Simulation summary

We ran r2SCAN on TiGeO$_{4}$ (Cmmm) and found that its mean atomic volume is 10 Å^3/atom.
When magnesium titanium nitride (MgTi$_{2}$N$_{3}$) (Immm) is calculated with r2SCAN, the mean atomic volume is 10 Å^3/atom.